First-principles data

## (101̄0)-oriented InNiF₆ surface (R3̄, #148), t_film = 4.4 Å
r2SCAN results
mean distance to the nearest neighbour: 1.870 Å
distance between the film's outermost nuclei: 4.811 Å
shortest distance between two atoms: 1.728 Å

## W₅Mo₄, thin (100)-oriented layer, approx. thickness 9 Å, Ru instead of the outermost W
PBEsol results
mean distance to the nearest neighbour: 2.590 Å
height between the outermost atoms: 7.462 Å
distance from a replaced site to the nearest atom of the rest of the film: 2.504 Å

## (112̄0)-oriented In₄P₂AsSb surface (P3m1, #156), t_film = 4.3 Å
r2SCAN results
mean distance to the nearest neighbour: 2.554 Å
distance between the film's outermost nuclei: 3.226 Å
shortest distance between two atoms: 2.486 Å

## Co3Pt4Cu (P4/mmm), (110) surface, 3.8 Å film
r2SCAN results
mean distance to the nearest neighbour: 2.558 Å
distance between the film's outermost nuclei: 1.881 Å
shortest distance between two atoms: 2.542 Å

## (101̄0)-oriented TiRhP surface (P6̄2m, #189), t_film = 16.2 Å
PBEsol results
mean distance to the nearest neighbour: 2.405 Å
distance between the film's outermost nuclei: 14.85 Å
shortest distance between two atoms: 2.320 Å

## (112̄0)-oriented 15R-ZnS surface (R3m, #160), t_film = 7.6 Å
r2SCAN results
mean distance to the nearest neighbour: 2.270 Å
distance between the film's outermost nuclei: 6.048 Å
shortest distance between two atoms: 2.243 Å

## (100)-oriented Zn₄STe₃ surface (I4̄2m, #121), t_film = 11.8 Å
HSE06 results
mean distance to the nearest neighbour: 2.434 Å
distance between the film's outermost nuclei: 9.462 Å
shortest distance between two atoms: 2.223 Å

## (110)-oriented FeIr₂Rh surface (Pmm2, #25), t_film = 6.5 Å
PBEsol results
remark: not the ground state
mean distance to the nearest neighbour: 2.591 Å
distance between the film's outermost nuclei: 4.277 Å
shortest distance between two atoms: 2.557 Å

## (101̄0)-oriented CaMgAl surface (P6̄2m, #189), t_film = 13.5 Å
r2SCAN results
mean distance to the nearest neighbour: 3.000 Å
distance between the film's outermost nuclei: 12.28 Å
shortest distance between two atoms: 2.867 Å

## (010)-oriented Cu₂CdGeS₃Se surface (Cm, #8), t_film = 3.9 Å
HSE06 results
mean distance to the nearest neighbour: 2.258 Å
distance between the film's outermost nuclei: 3.634 Å
shortest distance between two atoms: 2.198 Å

## (110)-oriented MnPdAl₂ surface (P4/mmm, #123), t_film = 6.0 Å
PBEsol results
mean distance to the nearest neighbour: 2.587 Å
distance between the film's outermost nuclei: 4.159 Å
shortest distance between two atoms: 2.550 Å

## (001)-oriented Li₂TeS₃ surface (P2₁/c, #14), t_film = 11.5 Å
PBEsol results
mean distance to the nearest neighbour: 2.422 Å
distance between the film's outermost nuclei: 9.771 Å
shortest distance between two atoms: 2.332 Å